Compound; Space group; Method; Result
CoRhSe4 (cobalt rhodium selenide); P2_1/c; r2SCAN; "avg. Bader vol. (Co) 11.4 Å3; avg. Bader vol. (Rh) 15.6 Å3; avg. Bader vol. (Se) 20.1 Å3"
BaEuAg2Se2F2; P4mm; r2SCAN; V/N 21.1 Å³/atom
TlSc2I6 (thallium scandium iodide); C2/m; r2SCAN+rVV10; VB1–VB2 splitting in the spin channel of the VBM 2.01 eV
Ba5Si2N6; C2/m; r2SCAN shifted to the HSE06 gap; "refractive index n (λ → ∞) 2.35; electronic contribution to the dielectric constant 5.53; refractive index n (λ = 589 nm) 2.55; zero-frequency electronic birefringence Δn(0) 0.061; 589 nm birefringence 0.191; photon energy at which the direct absorption coefficient reaches 1 μm⁻¹ 2.31 eV"
Cu2InBSe4; I-4; r2SCAN shifted to the HSE06 gap; "calculated onset–gap separation (E_onset − E_gap) 0.03 eV; photon energy at which the direct absorption coefficient reaches 10 μm⁻¹ 2.64 eV; 589 nm absorption coefficient due to k-conserving transitions 4.1 per μm; ideal solar cell efficiency for a 0.5 μm thick absorber with direct absorption only 27.0 %"
SrRu4As12; Im-3; r2SCAN; "plasma frequency 1.55 eV; root mean square (RMS) electron velocity on the Fermi surface 2.87 ×10⁵ m/s; figure of merit ρ0λ 65.8 ×10⁻¹⁶ Ω m²"
La2Ni4ZnAs3 (lanthanum nickel zinc arsenide); P-4m2; r2SCAN; "reflectance (λ = 450 nm) 43 %; reflectance (λ = 550 nm) 44 %; reflectance (λ = 633 nm) 42 %; reflectance (λ = 650 nm) 43 %"
LiCu2O2 (lithium copper oxide); Pnma; r2SCAN shifted to the HSE06 gap; "refractive index along the a axis at 589 nm 2.67; refractive index along the b axis at 589 nm 2.68; index of refraction for c-polarized light (589 nm) 2.29"
intermetallic HfRuSn; Pnma; r2SCAN; "Hf 5d partial density of states at the Fermi level per eV per Hf atom 0.25; Ru 4d partial density of states at the Fermi level per eV per Ru atom 0.22; Sn 5s partial density of states at the Fermi level per eV per Sn atom 0.008; Sn 5p partial density of states at the Fermi level per eV per Sn atom 0.058"
Sr3V2O3S4; P63; r2SCAN; "magnitude of the O quadrupole coupling constant 1.22 MHz; frequency of the uppermost O NQR line 0.342 MHz"
intermetallic YPd2Pt3; P6/mmm; r2SCAN; density of states at the Fermi energy including spin-orbit interaction 0.76 per eV per atom
intermetallic Sc4PdZn2Ga; R-3m; r2SCAN; formation energy -0.61 eV atom⁻¹